DFT results

| Formula | Symmetry | System | Theory | Remark | Result |
|---|---|---|---|---|---|
| CrFePd8Au2 | Fmmm | - | HISS | not the ground state | near-Fermi-level density of states (DOS, window half-width ≈ 0.4 eV) 0.330 states/eV per atom; electron spin polarization in an energy window around E_F -7.19 %; maximum atom-resolved spin moment 3.726 μB; ΔE_mix vs. Pmmm FePd4Au and Pmmm CrPd4Au 0.524 meV atom⁻¹ |
| Sn2Te2Se | C2/m | - | hybrid DFT (HSE06) | - | near-Fermi-level density of states (DOS, window half-width ≈ 0.4 eV) 0.388 states/eV per atom |
| rhombohedral SnGe2Sb2Te6 | R3m | at a pressure of 4 GPa | DFT (LDA) | - | near-Fermi-level density of states (DOS, window half-width ≈ 0.4 eV) 0.285 states/eV per atom |
| hexagonal ZrYB4 | P6/mmm | superlattice with a 1 + 1 repeat | r2SCAN+rVV10 | - | near-Fermi-level density of states (DOS, window half-width ≈ 0.4 eV) 0.224 states/eV per atom |
| tetragonal PdNiPt4Fe6 | I4/mmm | - | PBEsol+SOC | - | near-Fermi-level density of states (DOS, window half-width ≈ 0.4 eV) 0.832 states/eV per atom; maximum atom-resolved spin moment 2.882 μB; magnitude of the largest atomic orbital magnetic moment 0.067 μB |
| NiMn | Pmmn | - | r2SCAN+rVV10 | - | near-Fermi-level density of states (DOS, window half-width ≈ 0.4 eV) 1.389 states/eV per atom |
| monoclinic V3Si5Ge | C2 | - | DFT (LDA) | - | near-Fermi-level density of states (DOS, window half-width ≈ 0.4 eV) 0.476 states/eV per atom |
| monoclinic GaIn3AsN2Sb | Cm | - | DFT (r2SCAN) | - | near-Fermi-level density of states (DOS, window half-width ≈ 0.4 eV) 0.144 states/eV per atom |